DFT results

[r²SCAN] Cs₂PuO₂Br₄ (C2/m): total magnetic moment per atom = 0.22 μB/atom
[mBEEF] (100)-oriented CdZn₄Se₄Te surface (I4̄m2), slab thickness = 6.2 Å: valence band maximum below the vacuum level = 5.67 eV
[GGA-PBEsol] K3SeO4F (I4/mcm), Br substituting for F, 1 in 4 (remark: doubtful: this method may have relaxed the cell to another structure than the given one): theoretical largest energy gap near the Fermi level = 4.054 eV, theoretical energy of the lowest unoccupied state relative to the highest occupied state = 4.054 eV
[GGA-PBEsol] Rh₃Co₇ (P6̄m2), substitutional zinc impurity at the cobalt site (Zn_Co) (site 3 of 4), dopant: Zn, 14.3%: cell parameter a = 2.589 angstrom, lattice parameter c = 20.37 angstrom, mean dopant-site bond length (CN = 12) = 2.589 angstrom, atomic volume change ΔΩ/Ω0 = 1.847 %
[HSE] (112̄0)-oriented AlNbCN surface (P3m1), slab thickness = 9.7 Å (remark: doubtful: it includes the strain energy of another functional's geometry): E_surf = 1.46 J m⁻²
[GGA-PBEsol] Li8Pb3 (C2/m), (110) surface, 8.1 Å film: E_surf = 0.85 J m⁻²
[GGA-PBEsol] SrCuNiP₂ (I4̄m2): cell volume per atom = 15.3 Å3/atom
[r²SCAN] (112̄0)-oriented Cd₃ZnS₄ surface (R3m), slab thickness = 10.1 Å: E_surf = 0.43 J m⁻²
[r²SCAN] Ta₂Al₃ (Fdd2): average DOS within approximately ±0.2 eV of the Fermi level = 0.545 states/eV per atom
[PBEsol+DMFT] FeAl (Pm3̄m), substitutional vanadium impurity at the aluminum site, 1 in every 16 substituted: largest lasting magnetic moment of any d shell in the paramagnetic regime = 0.554 Bohr magnetons, maximum instantaneous local moment of a d shell = 1.766 Bohr magnetons
[GGA-PBEsol] (112̄0)-oriented Zr₂Ti₂C₃N surface (R3̄m), slab thickness = 6.3 Å: E_surf = 3.15 J m⁻²
[GGA-PBEsol] In₃GaSbAs₃ (Pm): cell volume per atom = 27.6 Å3/atom
[r²SCAN] Hf2TaSe6, neutral Se vacancy in a sheet, 36-atom cell: thickness between the outermost atoms = 3.417 angstrom, mean outward NN displacement Δr around the defect = 0.426 angstrom, maximum host-atom displacement = 0.494 angstrom
[r²SCAN] Ir₂Si (Pnma), substitutional zinc impurity at the silicon site (Zn_Si), 1 in every 8 substituted: energy of substitution = 1.39 eV
[PET-MAD-S 1.6 (machine-learned potential)] Y₂Cu₃AlGa (Cm): bulk modulus = 76 GPa
[BEEF-vdW] (100)-oriented Ru₂Rh₃Pt₄ surface (C2/m), slab thickness = 21.8 Å: average DOS within approximately ±0.2 eV of the Fermi level = 1.437 states/eV per atom
[HSE] (010)-oriented Pb₆S₅Te surface (C2/m), slab thickness = 12.8 Å: valence band maximum below the vacuum level = 4.83 eV
[r²SCAN] SnSiGe₂ (P4̄m2), substitutional aluminum impurity at the silicon site (Al_Si) (site 1 of 2), 1 in every 8 substituted: cell parameter a = 4.128 angstrom, lattice parameter c = 23.47 angstrom, mean dopant-site bond length (CN = 4) = 2.488 angstrom, atomic volume change ΔΩ/Ω0 = 0.699 %
[SCAN] Mn₂FeB₂ (P4/mbm): average DOS within approximately ±0.4 eV of the Fermi level = 0.488 states/eV per atom, near-EF spin polarization = 34.23 %, maximum site-projected spin moment = 2.525 Bohr magnetons
[r2SCAN+rVV10] AgCu5Zn4 (P4/mmm): average DOS within approximately ±0.2 eV of the Fermi level = 0.252 states/eV per atom
[HSE] SrSn₂Se₃, (010)-oriented slab, ca. 11 Å thick, in the ordered crystal's own setting, outermost Se sites occupied by Te: theoretical direct gap Eg,dir = 1.272 eV
[optPBE-vdW] Mn2NiAs (F-43m): total magnetic moment per atom = 1.06 μB/atom
[HSE] Ca₃YAu₄ (Im3̄m), neutral oxygen interstitial (Oᵢ), calculated in a cell of 32 atoms: average DOS within approximately ±0.4 eV of the Fermi level = 0.500 states/eV per atom
[HISS+SOC] (100)-oriented La₂NiAl₄Ge₂ surface (I4/mmm), slab thickness = 8.5 Å: theoretical bandgap = 0.00 eV